Calculated properties

Task: estimate the G₀W₀@r²SCAN result for Cs2HgAlBr6 (Fm-3m).
Answer: narrowing of the bands at the Fermi level by G0W0 from r2SCAN -2 %, occupied bandwidth by G0W0 from r2SCAN 7.90 eV and quasiparticle weight Z at the Fermi level by G0W0 from r2SCAN 0.592

Task: estimate the r2SCAN result for the (31-1) face of strontium zinc oxide (SrZn3O4) (Cm).
Answer: surface energy 0.86 J/m2